Simulation summary

According to r2SCAN meta-GGA, GaMo4Se8 (No. 160) has a 4s-projected electron count per Ga site in the occupied bands of 1.1, a Ga 4s-band center vs. VBM (occupied states) of -7.66 eV, a 4p-projected electron count per Ga site in the occupied bands of 1.7, a 4d-projected electron count per Mo site in the occupied bands of 5.2, a Mo 4d-band center vs. VBM (occupied states) of -2.42 eV and a 4p-projected electron count per Se site in the occupied bands of 4.3. At the r2SCAN meta-GGA level, K3Cu3P2 (No. 166) shows an elastic stiffness constant C11 of 49.1 GPa, an elastic stiffness constant C12 of 13.6 GPa, an elastic stiffness constant C13 of 22.4 GPa, an elastic stiffness constant C33 of 58.5 GPa, an elastic stiffness constant C44 of 17.1 GPa and an elastic stiffness constant C14 of -11.5 GPa. According to r2SCAN meta-GGA, Sc2CoSn6 (No. 65) has an unscreened intraband plasma energy of 4.13 eV, a lowest of the three principal unscreened plasma energies of 3.07 eV, a lowest plasmon energy of 14.54 eV, a solar energy absorption of an opaque layer of 41 %, a visible light transmission (VLT) through a 10 nm film of 18 % and a bandwidth of hyperbolic dispersion of 0.00 eV. According to r²SCAN+rVV10, Rb2PbTe2 (P21/c) has a 4p-projected electron count per Rb site in the occupied bands of 6.0, a Rb 4p-band center vs. VBM (occupied states) of -11.56 eV, a 6s-projected electron count per Pb site in the occupied bands of 1.9, a Pb 6s-band center vs. VBM (occupied states) of -7.83 eV, a 6p-projected electron count per Pb site in the occupied bands of 2.0 and a 5s-projected electron count per Te site in the occupied bands of 1.8. According to r²SCAN+U, copper(II) hexafluorotitanate (No. 139) has an average partial charge on copper by Bader partitioning of 1.55 e, an average partial charge on titanium by Bader partitioning of 2.61 e and an average partial charge on fluorine by Bader partitioning of -0.69 e. According to r²SCAN shifted to the HSE06 gap, SrScO(BO3) (No. 62) has a RI at 589 nm (along a) of 1.81, a refractive index along the b axis at 589 nm of 1.79 and a c-axis refractive index at 589 nm of 1.78. According to r²SCAN+rVV10, Rb3Ce3CrSe8 (No. 166) has a cerium 5d density of states at the Fermi energy per eV per cerium atom of 0.010, a cerium 4f density of states at the Fermi energy per eV per cerium atom of 4.60, a chromium 3d density of states at the Fermi energy per eV per chromium atom of 0.006 and a selenium 4p density of states at the Fermi energy per eV per selenium atom of 0.003. According to r2SCAN meta-GGA, Cs4Rb2Zn2O5 (No. 8) has an energy above the convex hull of 8 meV/atom, a cohesive energy of 3.01 eV per atom and a theoretical density of 4.79 g/cm3.